Computed values

Calculations on PtCd4 (space group Ccce) with SevenNet-l3i5 (machine-learned potential) (remark: doubtful) yield a mean atomic volume of 25 Å3/atom. Calculations on TmKS2 (space group No. 166) with DFT-HSE06 yield a magnetization M of 0.5 Bohr magnetons per atom. Calculations on C4H5F3O3 (space group No. 2) (external pressure of 6 GPa) with rVV10 yield a computed minimum direct energy gap of 4.739 eV. Calculations on PtCo4Nb (space group No. 216) with DFT-PBEsol yield a single-crystal elastic constant C44 of 103.3 GPa, a max. atomic spin moment ms of 1.162 μ_B, a magnetocrystalline anisotropy energy (MAE, easy axis positive) of 0.000 meV/atom, a uniaxial magnetocrystalline anisotropy constant Ku (positive for easy axis) of 0.000 MJ/m³, an orbital magnetic moment of the most magnetic element of 0.051 μ_B and a ν_VRH of 0.305. With DFT-HSE06, we obtain for Ga2Al2AsSb3 (space group Pmm2) (Pm order) a length of lattice vector a of 4.267 Å, a unit-cell parameter b of 8.547 Å, a c-axis length of 6.030 Å, a crystal density of 4.784 g/cm³ and an avg. NN distance rNN of 2.572 Å. Calculations on W4Ti5 (space group No. 139) with BEEF-vdW yield a computed electronic band gap of 0.0 eV. Calculations on UCs2Se4 (space group No. 139) with GAM yield a formation enthalpy of -1.0 eV atom⁻¹. With DFT-HSE06, we obtain for Sn2GeSeTe2 (space group P3m1) (-2% biaxial strain in the (0001) plane) a computed minimum direct energy gap of 0.552 eV, a strain energy per atom of 5.747 meV/atom and a mean in-plane stress σ∥ (positive = tensile) of -1.567 GPa. With DFT-PBEsol, we obtain for CeAg3Bi2 (space group P-3m1) a mean atomic volume of 23 Å3/atom. Calculations on Na2IrF6 (sodium hexafluoroiridate(IV)) (space group No. 162) (external pressure of 5 GPa) with DFT-HSE06 yield a magnetization M of 0.1 Bohr magnetons per atom. With r2SCAN+D3(BJ), we obtain for Sc2H2ClBr3 (space group No. 156) a hole effective mass (harmonic mean over directions) of 2.172 m_e. Calculations on Sc5Cu4Al (space group P4/mmm) (+4.5% uniaxial strain along [100], other dimensions held) with DFT-HSE06 yield a near-Fermi-level density of states (DOS, window half-width ≈ 0.2 eV) of 0.556 states/eV per atom, a strain energy per atom of 13.48 meV/atom and a uniaxial stress σ (positive in tension) of 5.075 GPa. Calculations on NbGaBa2O6 (space group No. 225) with MACE-MPA-0+D3(BJ) (machine-learned potential) yield a mean atomic volume of 13 Å3/atom. Calculations on Zr3GeO8 (space group No. 121) with WC yield a hole effective mass (harmonic mean over directions) of 1.918 m_e. Calculations on Cs4Ca4AsPSb2 (space group Aem2) (at 4.5 GPa) with DFT-HSE06 yield a computed minimum direct energy gap of 2.408 eV. Calculations on Cd3PbSeTe3 (space group No. 160) with PBE0 yield a computed electronic band gap of 2.3 eV. Calculations on ReCaSb2 (space group No. 129) with LAK yield a near-Fermi-level density of states (DOS, window half-width ≈ 0.2 eV) of 0.537 states/eV per atom. Calculations on Sn2GaZr5 (space group No. 140) with PET-OMat-S (machine-learned potential) yield a formation enthalpy of -0.6 eV atom⁻¹. With DFT-r2SCAN, we obtain for Pb5S2SeTe2 (space group No. 107) (+0.8% equibiaxial strain in (110)) a strain along the (110) plane normal of -0.195 %. Calculations on PdNiCo10Mn8 (space group No. 139) (+2.4% equibiaxial strain in (001)) with PET-OMat-S (machine-learned potential) yield a strain energy per atom of 8.517 meV/atom and a mean in-plane stress σ∥ (positive = tensile) of 4.541 GPa. With MACE-MPA-0 (machine-learned potential), we obtain for Cd6S2Se3Te (space group No. 8) a formation enthalpy of -0.6 eV atom⁻¹. With DFT-r2SCAN, we obtain for SnZn4SeTe4 (space group I4/mmm) a formation enthalpy of -0.3 eV atom⁻¹. With MACE-MPA-0 (machine-learned potential), we obtain for Zr6C (space group No. 162) a formation enthalpy of -0.2 eV atom⁻¹. With DFT-HSE06, we obtain for Hg2MgZnSe4 (space group Ama2) a formation enthalpy of -0.7 eV atom⁻¹.